Computed values

| Crystal | Space group | Case | Functional | Remark | Result | lab value |
|---|---|---|---|---|---|---|
| Ba₄AsCl₅ | Immm | on the lattice of Ba4AsBr5 | HSE06 | - | calculated VBM–CBM gap 2.4 eV | - |
| CaPS₃ | R3̄ | - | r2SCAN+D3(BJ) | - | a 6.488 Å; unit cell dimension c 19.26 Å; mass density 2.374 g/cm^3; mean NN distance 2.186 Å | - |
| BaNbO3 | P63/mmc | - | r²SCAN | - | mean density of states in a window of roughly ±0.4 eV centred on EF 0.211 states/eV per atom | - |
| RuCo₈ | I4/mmm | on the lattice of RuIr8 | GGA-PBEsol | - | calculated VBM–CBM gap 0.0 eV | - |
| TiSi | Cmmm | +1% uniaxial strain along [001] | SG4 | - | volume per atom 14 A^3/atom | - |
| Hf₂ZrFe₄Ge₄ | Immm | - | MACE-MPA-0 (machine-learned potential) | - | bulk modulus K 159 GPa | - |
| C₂As₂F₁₂N₂Te₄ | P2₁/c | at 2 GPa | HSE06+D3(BJ) | doubtful | hole eff. mass (directional harmonic avg.) 2.810 m0 | - |
| BaSnO₃ | R3̄ | at 20 GPa | DD-RSH-CAM | - | calculated VBM–CBM gap 6.1 eV | BaSnO3 (Pm-3m) at ambient pressure: band gap 3.0 eV |
| Sc₅SiTe₄ | I4/m | +1.5% biaxial strain in the (001) plane | r²SCAN | - | volume per atom 25 A^3/atom | - |
| Co₂Pt₂Cu | Imm2 | - | r²SCAN | - | magnetization M 0.9 μB per atom | - |
| Ba₂LaTaO₆ | C2/m | +1% uniaxial strain along [100] | GGA-PBEsol | doubtful | CBM effective mass 0.73 m0 | - |
| TaP | I4₁md | -2% uniaxial strain along [001] | r²SCAN | - | average lateral strain 0.511 % | - |